First-principles data

When the band of the scissor of CH2 bonded to two C (one mode per cell) at the reacting site before the step O-H* + O-Ru(EtCp)* → (O)2Ru* + EtCpH (earlier: Ru(EtCp)(dmpd) binds at O-H and loses dmpd as Hdmpd; dmpd = 2,4-dimethylpentadienyl) on amorphous SiO2 with 4.1 OH per nm² (1.5 nm² cell) is calculated with r2SCAN+rVV10 (remark: such values missed their lab check in r2SCAN+rVV10; one small patch, and a learned potential made the glass), the harmonic frequency is 1460 cm⁻¹.